Y5Co2 (C2/c) / DFT (r2SCAN) / mean spins by Hirshfeld partitioning (Co): 0.80 μB
HfZrPdAu (P4mm, #99), 197Au Mössbauer spectroscopy / DFT (r2SCAN) / quadrupole splitting (Au): -2.03 mm/s / field gradient Vzz (Au): -19.1 ×10²¹ V/m² / field gradient's asymmetry (Au): 0.00
Zn2SiO4 phase III, europium substitutional on zinc (Eu_Zn), at the chemical potential limit most favorable to the defect / r2SCAN with HSE06 band edges / formation energy with Fermi level in mid gap: 0.81 eV
LaCo2Zn2 (C2/m, #12) / r2SCAN + spin-orbit coupling / magnetic anisotropy constant: 0.39 MJ/m³ / magnetic anisotropy energy: 0.11 meV per magnetic atom
La2O2(O2) (C2/m, #12), free holes / HSE06 + spin-orbit coupling / highest power factor over relaxation time (300 K): 23 ×10¹⁰ W/(m K² s) / highest power factor over relaxation time (600 K): 35 ×10¹⁰ W/(m K² s) / highest power factor over relaxation time (900 K): 38 ×10¹⁰ W/(m K² s)
PaCl3 (Cmcm) / r2SCAN+rVV10 / mean Bader basin volume (Pa): 20.9 Å³ / mean Bader basin volume (Cl): 28.3 Å³
KEuPSe4 (P2_1/m, #11) / r2SCAN+U / Curie Weiss temperature: 1.3 K
La2ScGe2 (P4/mbm, #127) / DFT (r2SCAN) / universal anisotropy index: 0.49
tetragonal perovskite BaTiO3, barium interstitial (Ba_i) / r2SCAN with HSE06 band edges (remark: By its imaginary polar vibration the perfect crystal would distort at 0 K, and these numbers are for the undistorted form) / transition level above valence band (+2/+1): 3.31 eV / transition level above valence band (+1/0): 3.31 eV
BaAu2In2 (I4/mmm) / DFT (r2SCAN) / field gradient Vzz (Au): -8.89 ×10²¹ V/m² / field gradient's asymmetry (Au): 0.00
Na3VO4·3H2O (R3) / DFT (r2SCAN) / rms displacement along one axis at 298 K (Na): 0.123 Å / rms displacement along one axis at 298 K (V): 0.084 Å / rms displacement along one axis at 298 K (O): 0.112 Å / rms displacement along one axis at 298 K (H): 0.156 Å
YRhIrGe2 (I-4m2, #119), 193Ir Mössbauer spectroscopy / DFT (r2SCAN) / quadrupole splitting (Ir): -0.53 mm/s / field gradient Vzz (Ir): -3.43 ×10²¹ V/m² / field gradient's asymmetry (Ir): 0.00
Y3Ir2Pd (P4/mmm, #123), 193Ir Mössbauer spectroscopy / DFT (r2SCAN) / quadrupole splitting (Ir): 0.52 mm/s / field gradient Vzz (Ir): 3.36 ×10²¹ V/m² / field gradient's asymmetry (Ir): 0.00
MgUB2O7 (Pbcm, #57), T = 300 K / DFT (r2SCAN) / four phonon percent of heat carrying phonons scattering: 9 / tunnelling percent of conductivity: 10
Cr3Ni12Ga (P4/mmm, #123) / r2SCAN + spin-orbit coupling / magnetic anisotropy constant: 0.054 MJ/m³ / magnetic anisotropy energy: 0.020 meV per magnetic atom
Ba3Ca2Si2N6 (C2/c, #15) / r2SCAN + spin-orbit coupling / undoped Seebeck coefficient (900 K): -751 μV/K